Calculated properties

CuRhLu2Ge4 (Amm2, no. 38), -1% uniaxial strain along [010] by r2SCAN => density of electronic states g(E) within roughly 0.2 eV on either side of the Fermi level 0.264 states/eV per atom, strain-induced change in total energy 0.623 meV per atom, uniaxial tensile stress (negative in compression) -0.789 GPa
Co3Fe4 (I4/mmm, no. 139), at 16 GPa by PBEsol => density of electronic states g(E) within roughly 0.2 eV on either side of the Fermi level 0.801 states/eV per atom, DOS spin polarization near EF -52.81 %, largest atomic spin magnetic moment 2.592 μB
MoTi4GeSi2 (Imm2, no. 44), +2.4% biaxial strain in the (001) plane, other dimensions held by OFR2 => density of electronic states g(E) within roughly 0.2 eV on either side of the Fermi level 0.633 states/eV per atom
SnCu6Ge (P4/mmm, no. 123) by vdW-DF => density of electronic states g(E) within roughly 0.2 eV on either side of the Fermi level 0.315 states/eV per atom